Calculated properties

In experiments on Sr2MnWO6 (cubic, (NH4)3FeF6 type, Fm-3m), the density is 6.59 g/cm³ (calculated from lattice constant). When Sr2MnWO6 (space group P21/c) is calculated with HSE, the theoretical minimum direct energy gap is 3.18 eV and the D_calc is 6.56 g cm⁻³.
When LaCo2AlO5 (space group P-1) is calculated with HSE, the cell volume per atom is 10.5 A^3/atom.
When Zn4BeO5 (space group Cc) is calculated with r²SCAN, the enthalpy of formation is -1.87 eV atom⁻¹.
When the CrRhPt2 (101) surface (space group P4/mmm) is calculated with r²SCAN, the work function is 4.64 eV.
When LaHf3As4 (space group P63/mmc) is calculated with PET-MAD, harmonic, on a structure that the potential relaxed and DFT didn't, the lowest Γ-point optical phonon frequency from a machine-learned potential (negative if imaginary) is 19 cm⁻¹, the ML-potential frequency of the top Gamma-point phonon excluding the LO shift is 237 cm⁻¹, the MLIP-predicted frequency of the softest cell-doubling mode (negative for an unstable mode) is 10 cm⁻¹, the imaginary soft-mode frequency from an ML potential (most negative value, 0 if none) is 0 cm⁻¹, the highest phonon frequency from a machine-learned interatomic potential is 237 cm⁻¹ and the first moment of the normalised phonon DOS from a machine-learned potential is 141 cm⁻¹.
When Nb2CN (space group P63/mmc) is calculated with GGA-PBEsol, the enthalpy of formation is -0.97 eV atom⁻¹.
We ran r²SCAN on Be3ScN3 (space group P63/mmc) and found that its D_calc is 3.33 g cm⁻³, its energy above the lowest-energy combination of other phases is 87 meV atom⁻¹ and its cohesive energy of the solid is 5.66 eV atom⁻¹.
When MgTi5O10 (space group P21) is calculated with r2SCAN+U, the D_calc is 3.79 g cm⁻³ and the energy above the lowest-energy combination of other phases is -3 meV atom⁻¹.
We ran G₀W₀@r2SCAN, before the exciton on BaMoO3F2 (space group P-1) and found that its theoretical fundamental gap from G0W0 without electron–hole interaction is 6.88 eV.
We ran r2SCAN+U on delafossite copper(I) ferrite and found that its theoretical minimum direct energy gap is 1.04 eV.
We ran r2SCAN+U on Ba3Mn2O8 (space group R-3m) and found that its maximum on-site magnetic moment is 1.53 Bohr magnetons, its magnetization is 0.00 T and its E(lowest non-FM order) − E(FM) is -2 meV per magnetic atom.
We ran r2SCAN+U on Ni2HfO4 (space group Cmcm) and found that its D_calc is 8.54 g cm⁻³ and its energy above the lowest-energy combination of other phases is 100 meV atom⁻¹.
When Mn2Ir5AlB2 (space group P4/mbm) is calculated with r²SCAN, the maximum on-site magnetic moment is 4.02 Bohr magnetons, the magnetization is 0.00 T, the magnitude of the spin polarization at the Fermi level is 0.00 % and the E(lowest non-FM order) − E(FM) is -136 meV per magnetic atom.
We ran r2SCAN+rVV10 on Sc2VTe5 (space group P-1) and found that its theoretical bandgap is 0.00 eV.
We ran r2SCAN+U on Fe11O16 (space group R-3m) and found that its D_calc is 4.91 g cm⁻³, its energy above the lowest-energy combination of other phases is 41 meV atom⁻¹ and its Fermi-level density of states is 0.30 per eV per atom.
We ran r2SCAN+U on MgCoB2O5 (space group P-1) and found that its enthalpy of formation is -2.50 eV atom⁻¹.